Calculated properties

formula  system  theory  remark  log10(k/s⁻¹) from the adsorbed state at 250 °C
amorphous HfO2 with 6.7 OH per nm²  reaction C6H15Si* + H2O → C6H16OSi + H* at a full inhibitor layer of butyl(dimethylamino)dimethylsilane (bound by SiMe2(nBu)(NMe2) + H* → SiC6H15* + C2H7N; 2.5 per nm²), 1.19 nm² cell, gas at 10 Pa  transition-state theory on optB88-vdW//r²SCAN+rVV10  r2SCAN+rVV10 missed its lab check on layers' densities and losses; one patch of a glass that a learned potential made; the saddle may be that of another motion; with estimated vibrations  1.9